- Na2TiO3 (C2/c): SevenNet-l3i5 (machine-learned potential) atomic volume 13.7 Å³/atom